DFT results

LAK on r2SCAN geometries gives a Zn atom (bonded to 5 O; to 4 O without the defect; 3.46 Å from the defect) at interstitial H (charge -1; as H on metal; nearest metals Zn at 1.7 Å, In at 1.9 Å, Zn at 2.7 Å, In at 2.9 Å and Ga at 3.3 Å) in amorphous InGaZnO4 (remark: such values missed their lab check; a learned potential made the glass; usually not the lowest form at this charge; includes a lasting rearrangement of the glass; the sign means little, as η is near 1) a ⁶⁷Zn quadrupolar coupling constant C_Q of 12.7 MHz.